First-principles data

DFT-r2SCAN gives a (111)-oriented surface of Zr8ON2 [C2/m] a WF of 3.2 eV.
DFT (LDA) predicts that the (11-20) surface of ZrTi2 [P6/mmm] has a WF of 4.4 eV.
DFT-r2SCAN predicts that a (11-3)-oriented surface of Au5Ag2 [C2/c] has a WF of 4.8 eV.
DFT-r2SCAN gives a (001)-oriented surface of InAg4Li4 [I4/mmm] a WF of 3.6 eV.
r2SCAN+rVV10 predicts that a (110)-oriented surface of Bi3In5 [I4/mcm] has a WF of 4.0 eV.
r2SCAN+rVV10 gives a (101)-oriented surface of InY2Se [Cmcm] a WF of 3.5 eV.
DFT-r2SCAN gives a (10-14)-oriented surface of ZrUC2 [R-3m] a WF of 2.6 eV.
r2SCAN+rVV10 predicts that a (11-22)-oriented surface of B8 AlAs has a WF of 5.1 eV.
DFT-r2SCAN predicts that the (110) surface of Pd5InAl2 [Cmmm] has a WF of 4.5 eV.
DFT-r2SCAN gives the (112) surface of Mn4Fe3Al [C2/m] a WF of 4.5 eV.
DFT-r2SCAN predicts that the (331) surface of Fe3Si [Fm-3m] has a WF of 4.3 eV.
r2SCAN+rVV10 predicts that the (210) surface of CuTeSe [P213] has a WF of 5.0 eV.
DFT-r2SCAN gives a (311)-oriented surface of Ti2LiS4 [C2/m] a WF of 4.7 eV.
DFT-r2SCAN gives a (001)-oriented surface of Zn5PtZr [P4/mmm] a WF of 4.2 eV.
r2SCAN+rVV10 predicts that the (010) surface of Cu2SnSe2S [Cmc21] has a WF of 5.1 eV.
DFT-r2SCAN predicts that a (107)-oriented surface of W3Ta4 [I4/mmm] has a WF of 4.9 eV.
DFT-r2SCAN gives the (213) surface of LiCu3 [I4/mmm] a WF of 3.7 eV.
DFT-r2SCAN predicts that the (103) surface of HfMoTc [Imma] has a WF of 4.1 eV.
DFT-r2SCAN predicts that a (21-31)-oriented surface of Zn3Pt2Gd [P6/mmm] has a WF of 4.1 eV.
DFT-r2SCAN predicts that the (114) surface of Li4Pr3Ge4 [Immm] has a WF of 3.5 eV.
DFT-PBEsol predicts that the (-121) surface of ScTi9N9 [P-1] has a WF of 2.9 eV.
DFT-r2SCAN gives a (10-11)-oriented surface of AlLaSi2 [P-3m1] a WF of 3.6 eV.
DFT-r2SCAN predicts that a (11-2)-oriented surface of V5TaC4 [C2/m] has a WF of 4.1 eV.
DFT-r2SCAN gives a (310)-oriented surface of Cd4Au2Ac [I4/mmm] a WF of 3.6 eV.